First-principles data

Calculations on Rb2CaPaSe4 (P2/m) with r²SCAN+rVV10 yield an average volume of rubidium atoms by Bader partitioning of 28.6 Å³, an average volume of calcium atoms by Bader partitioning of 14.2 Å³, an average volume of protactinium atoms by Bader partitioning of 21.8 Å³ and an average volume of selenium atoms by Bader partitioning of 39.6 Å³.

Calculations on rhombohedral Mo1 O2 (R3m, #160) with r²SCAN+U+rVV10 shifted to the HSE06 gap yield an ordinary index no at 589 nm (E ⊥ c) of 4.00 and a RI at 589 nm (along c) of 2.31.

With DFT-r2SCAN, we obtain for trigonal Ga3 Rh2 (P-3m1, #164) a mean Bader effective charge QB of Rh of -0.82 e and a mean Bader effective charge QB of Ga of 0.54 e.

Calculations on SmCo3B2 (P6/mmm) with DFT-r2SCAN yield an average volume of samarium atoms by Bader partitioning of 15.3 Å³, an average volume of cobalt atoms by Bader partitioning of 11.2 Å³ and an average volume of boron atoms by Bader partitioning of 8.6 Å³.

With DFT-HSE06, we obtain for 4H-BaMnO2 a highest Mn on-site moment magnitude within atom-centered spheres of 3.78 μ_B.

With r²SCAN+rVV10, we obtain for trigonal Ge2 Sb2 Se5 (P-3m1, #164) a basal-plane hole effective mass of 0.18 m₀ and an effective hole mass along the crystallographic c axis of 0.35 m₀.

Calculations on trigonal Br1 Cr1 Te1 (P3m1, #156) with r²SCAN+rVV10 yield a site-resolved magnetic moment (Cr) of 3.16 μ_B and a site-resolved magnetic moment (Te) of -0.23 μ_B.

Calculations on monoclinic Ag1 Sb2 (P21/c, #14) with r²SCAN+rVV10 yield a n(Ag 4d) per atom summed over filled states of 9.9, a band center ε_4d − E_VBM of occupied Ag states of -4.56 eV, a n(Sb 5s) per atom summed over filled states of 1.7, a band center ε_5s − E_VBM of occupied Sb states of -9.38 eV, a n(Sb 5p) per atom summed over filled states of 3.4 and a band center ε_5p − E_VBM of occupied Sb states of -2.99 eV.

Calculations on Ta4Nb4Au (I4/mmm) with DFT-r2SCAN yield an intraband plasma frequency of 4.74 eV, a Fermi velocity vF (rms) of 4.40 ×10⁵ m/s, a λ × ρ0 of 10.4 ×10⁻¹⁶ Ω m², a min. plasma freq. of 4.20 eV, an ωp,max of 5.68 eV and a ρλ along the most favorable axis of 7.27 ×10⁻¹⁶ Ω m².

Calculations on monoclinic Ag2 Cd1 S3 Si1 Te1 (Cm, #8) with DFT-r2SCAN yield a bulk modulus K of 52 GPa.

Calculations on PaPt2Zn (R-3m) with DFT-r2SCAN yield a cell volume per atom of 18.7 Å³ per atom.

With DFT-r2SCAN, we obtain for titanite-type CaGe2O5 (C2/c) an average electron effective mass of 0.36 m₀.

Calculations on orthorhombic Bi2 Ge1 Pd3 (Cmc21, #36) with DFT-r2SCAN yield a width of the energy range where the principal components of Re ε differ in sign of 0.00 eV and an avg. Im ε_inter for λ from 800 to 2500 nm of 56.

With DFT-r2SCAN, we obtain for rhombohedral La1 O1 Sb1 Zn1 (R-3m, #166) a density-of-states mass of conduction electrons of 0.93 m₀, a 300 K effective density of conduction-band states NC of 2.2e+19 cm⁻³, a ΔE to next CB of 0.48 eV, an effective mass (holes) of 0.41 m₀, a hole density-of-states effective mass of 1.0 m₀ and an effective density of states for holes at room temperature of 2.6e+19 cm⁻³.

With DFT-r2SCAN, we obtain for tetragonal La1 Mg6 Sc1 (P4/mmm, #123) a ρ × λ (worst axis) of 17.3 ×10⁻¹⁶ Ω m².

Calculations on orthorhombic Ac2 S5 Sr2 (Cmce, #64) with r²SCAN+rVV10 yield a mean Bader effective charge QB of Sr of 1.54 e, a mean Bader effective charge QB of Ac of 2.02 e and a mean Bader effective charge QB of S of -1.43 e.